AlEt3 adsorbed on aminated monoclinic HfO2(001), with 3.8 bridging NH2 and 3.8 bridging OH per nm², associative (non-dissociative) adsorption at 0.95 nm⁻² by r2SCAN+rVV10 (remark: the surface is metastable, as it has a lower form) -> shortest bond from adsorbate Al to surface O 1.92 Å, largest change in Al-C bond length on adsorption 0.051 Å